Computed values

[hybrid DFT (HSE06)] AuBr, S substituting for Br in a sheet, 1 in 18: electron affinity = 5.5 eV
[PBE+D3] Ca2NBr (calcium nitride bromide) (R-3m, rhombohedral), (11-20) surface, 3.7 Å film (remark: doubtful: it includes the strain energy of another functional's geometry): surface energy = 0.7 J/m2